HSE06 gives a (010)-oriented surface of AgCuNiSn (Ama2) (4.5 Å thick) an electronic density of states near the Fermi level (within about 0.2 eV) of 0.303 states/eV per atom.
SOGGA predicts that the (110) surface of PdCu4Zn5 (P4/mmm) (8.3 Å film) (remark: doubtful) has an electronic density of states near the Fermi level (within about 0.2 eV) of 0.425 states/eV per atom.
PBEsol predicts that a neutral native Pd interstitial (Pd_i) in InPdPtY (P63mc) (32-atom supercell) has an electronic density of states near the Fermi level (within about 0.4 eV) of 0.499 states/eV per atom.
r²SCAN+D3(BJ) predicts that a neutral S vacancy (site 4 of 7) in Cd3Zn4S7 (Cm) (28-atom cell) has a calculated maximum gap around the Fermi energy of 2.191 eV and a calculated energy gap between occupied and unoccupied states of 2.191 eV.